Simulation summary

formula	symmetry	system	method	remark	result
hafnium niobium tantalum carbide HfNbTa2C4	P-1	-	r²SCAN	-	lattice parameter along the a axis 3.185 Å; length of lattice vector b 5.524 Å; lattice parameter c 5.519 Å; crystal density 12.36 g/cm3; mean distance to the closest neighbouring atom 2.235 Å; mean interatomic distance between tantalum and its 6 nearest neighbouring atoms 2.233 Å
TiMnPtAl intermetallic	F-43m	substitutional cobalt on the platinum site (Co_{Pt}), sublattice concentration 1/8	r²SCAN	-	lattice parameter along the a axis 6.016 Å; mean dopant–neighbour distance over the 8 closest atoms 2.516 Å; ΔV/V (per-atom volumes) 0.101 %
Au5Ag6Zn	Immm	(001) surface, 6.0 Å film	r²SCAN	doubtful	N(E) within ~0.2 eV of EF 0.306 states/eV per atom
TiRuRhZn	F-43m	(110) surface, 4.3 Å film	r²SCAN+SOC	-	specific surface energy 2.2 J m-2
Nb4AsP3	Pmm2	Ti substituting for Nb (site 1 of 6), 1 in 16	r²SCAN	-	lattice parameter along the a axis 3.359 Å; length of lattice vector b 6.731 Å; lattice parameter c 11.55 Å; mean dopant–neighbour distance over the 6 closest atoms 2.537 Å; ΔV/V (per-atom volumes) -0.166 %
InGa3AsSb3	R3m	neutral indium-on-antimony antisite defect (In_{Sb}) (next to 3 Ga and 1 In), 32-atom supercell, elemental reference states	r²SCAN+D4	doubtful: it includes the strain energy of another functional's geometry	defect formation enthalpy ΔHf 1.4 eV
Be2Sn2P3As	C2	substitutional indium on the tin site (In_{Sn}), sublattice concentration 1/8	r²SCAN	-	lattice parameter along the a axis 12.27 Å; length of lattice vector b 5.449 Å; lattice parameter c 5.445 Å; mean dopant–neighbour distance over the 4 closest atoms 2.558 Å; ΔV/V (per-atom volumes) -0.160 %
BaPd2Ga intermetallic	Pmmn	neutral barium self-interstitial (Ba_{i}), 32-atom supercell, elemental reference states	PET-OMat-S (machine-learned potential)	-	defect formation enthalpy ΔHf 2.1 eV
PbTe2	Pa-3	(001) surface, 7.6 Å film	WC	-	ionisation energy 4.3 eV
Pt2Ni3CuAl6	Cm	Ga substituting for Pt (next to 8 Al, 1 Cu, 4 Ni and 1 Pt), 1 in 6	r²SCAN	-	substitution energy E_sub 2.6 eV
InAlBSb3	Imm2	neutral missing indium atom (v_{In}), 30-atom supercell, elemental reference states	r²SCAN+SOC	doubtful: it includes the strain energy of another functional's geometry	defect formation enthalpy ΔHf 0.9 eV
V8Ru	I4/mmm	(110) surface, 18.8 Å film	HSE	doubtful: it includes the strain energy of another functional's geometry	specific surface energy 3.0 J m-2
gold copper indium telluride AuCuIn2Te4	I-42m	-	HSE	-	theoretical largest Eg near the Fermi energy 0.470 eV; theoretical energy gap between occupied and unoccupied states 0.470 eV
VO	P4/nmm	(001) surface, 4.5 Å film	LDA+SOC	-	total magnetic moment per atom 0.0 μ_B/atom
hexagonal LaH3O3	P63/m	(0001) surface, 9.5 Å film	HSE	-	specific surface energy 0.6 J m-2
Ni3In4 intermetallic	C2/m	(110) face, 11.6 Å thick	HISS	doubtful: it includes the strain energy of another functional's geometry	specific surface energy 1.2 J m-2
La2Te3MoO12	Pnma	substitutional antimony on the tellurium site (Sb_{Te}) (6-fold site), sublattice concentration 1/12	r²SCAN	doubtful: differences from other cells or methods may come from unequal k-meshes, smearings or other settings	maximum spin magnetic moment on a single atom 0.170 μB
Al2SeS2	Cc	-	HSE	-	E_form -1.1 eV per atom
WHfTeS3	Cm	-	LDA	-	N(E) within ~0.4 eV of EF 0.508 states/eV per atom
barium palladium germanide BaPd4Ge4	I4/m	-	WC	-	theoretical energy band gap 0.0 eV
FeSi2	Cmce	Cu substituting for Si (site 1 of 2), 1 in 16	LDA	doubtful: the moment doesn't fit the electron count, so bands are partly filled on this k-mesh	net μ_spin per cell 1.426 μB; maximum spin magnetic moment on a single atom 0.533 μB
magnesium zinc tin oxide MgZnSn3O8	Cm	-	HSE	-	theoretical largest Eg near the Fermi energy 3.755 eV; theoretical energy gap between occupied and unoccupied states 3.755 eV
ZrMoSi	Pnma	-	r²SCAN	-	lattice parameter along the a axis 6.989 Å; length of lattice vector b 3.525 Å; lattice parameter c 8.219 Å
RhNi4 intermetallic	I4/mmm	(110) face, 3.6 Å thick	GGA-PBEsol	-	N(E) within ~0.2 eV of EF 1.883 states/eV per atom; spin polarization ratio near the Fermi energy -55.80 %; maximum spin magnetic moment on a single atom 0.916 μB